First-principles data

| compound | symmetry | functional | remark | lowest optical phonon frequency at Γ (imaginary shown as negative) [cm-1] |
|---|---|---|---|---|
| Ge3C2Si | P6_3/mmc | GGA-PBEsol | doubtful | -58.92 |